Calculated properties

## AlGa2ScO6 (Cm), +1.5% biaxial strain in the (100) plane, other dimensions held
DFT (PBE) results
remark: doubtful
orientationally averaged effective hole mass (harmonic average): 2.493 mₑ

## MoWS3Se, 2D sheet, +0.8% uniaxial strain in its plane, at right angles to a shortest lattice vector
GLLB-SC results
remark: doubtful
orientationally averaged effective hole mass (harmonic average): 2.295 mₑ